Simulation summary

At the DD-r2SCAN level, a pair made of Hf on the Al site and Sc on the Al site in wurtzite AlN (lowest formation energy configuration for each q) (remark: not checked against measurements) shows a lowest principal value of the force dipole tensor at defect charge q = +1, Fermi level at the top of the valence band (positive when it dilates the crystal) of 18.5 eV, an intermediate principal value of the elastic dipole tensor (positive = expansive) for charge state +1, Fermi level at the VBM of 21.0 eV and a maximum principal elastic dipole, charge +1, EF − E_VBM = 0 (positive for expansion) of 21.8 eV.
At the DD-r2SCAN level, a pair made of N on the C site and N on the C site in 4H-SiC (P63mc, #186) (lowest formation energy configuration for each q) (remark: the pair may not be bound; not checked against measurements) shows a lowest principal value of the force dipole tensor at defect charge q = +2, Fermi level at the top of the valence band (positive when it dilates the crystal) of -14.4 eV, an intermediate principal value of the elastic dipole tensor (positive = expansive) for charge state +2, Fermi level at the VBM of -4.9 eV and a maximum principal elastic dipole, charge +2, EF − E_VBM = 0 (positive for expansion) of -4.2 eV.
At the DD-r2SCAN level, Hf on Ge's site next to interstitial H in α-quartz GeO2 (P3121) (in its lowest form at each charge) (remark: not checked against measurements) shows a lowest principal value of the force dipole tensor at defect charge q = +1, Fermi level at the top of the valence band (positive when it dilates the crystal) of 0.5 eV, an intermediate principal value of the elastic dipole tensor (positive = expansive) for charge state +1, Fermi level at the VBM of 3.1 eV and a maximum principal elastic dipole, charge +1, EF − E_VBM = 0 (positive for expansion) of 6.4 eV.
According to DFT (r2SCAN), Ir on the Ga site in wurtzite GaN (lowest formation energy configuration for each q) (remark: not checked against measurements) has a lowest principal value of the force dipole tensor at defect charge q = +2, Fermi level at the top of the valence band (positive when it dilates the crystal) of 1.8 eV, an intermediate principal value of the elastic dipole tensor (positive = expansive) for charge state +2, Fermi level at the VBM of 9.3 eV and a maximum principal elastic dipole, charge +2, EF − E_VBM = 0 (positive for expansion) of 9.3 eV.
At the DFT (r2SCAN) level, a pair made of Sc on the Hf site and H in an interstitial position in ordered Hf0.5Zr0.5O2 (Pc, #7) (ordered phase of the alloy, minimum-energy defect configuration at each q) (remark: not checked against measurements) shows a lowest principal value of the force dipole tensor at defect charge q = -2, Fermi level at the top of the valence band (positive when it dilates the crystal) of -2.2 eV, an intermediate principal value of the elastic dipole tensor (positive = expansive) for charge state -2, Fermi level at the VBM of 7.7 eV and a maximum principal elastic dipole, charge -2, EF − E_VBM = 0 (positive for expansion) of 12.7 eV.
At the DD-r2SCAN level, a pair made of Ba on the Hf site and Ta on the Hf site in monoclinic HfO2 (lowest formation energy configuration for each q) (remark: the spin is unsure; the pair may not be bound; the supercell may bias an open shell's anisotropy; not checked against measurements) shows a lowest principal value of the force dipole tensor at defect charge q = -3, Fermi level at the top of the valence band (positive when it dilates the crystal) of 20.4 eV, an intermediate principal value of the elastic dipole tensor (positive = expansive) for charge state -3, Fermi level at the VBM of 27.3 eV and a maximum principal elastic dipole, charge -3, EF − E_VBM = 0 (positive for expansion) of 42.2 eV.
According to DFT (r2SCAN), a pair made of Hf on the Al site and Si on the Al site in sapphire (Al2O3) (lowest formation energy configuration for each q) (remark: not checked against measurements) has a lowest principal value of the force dipole tensor at defect charge q = -2, Fermi level at the top of the valence band (positive when it dilates the crystal) of 15.4 eV, an intermediate principal value of the elastic dipole tensor (positive = expansive) for charge state -2, Fermi level at the VBM of 56.6 eV and a maximum principal elastic dipole, charge -2, EF − E_VBM = 0 (positive for expansion) of 56.6 eV.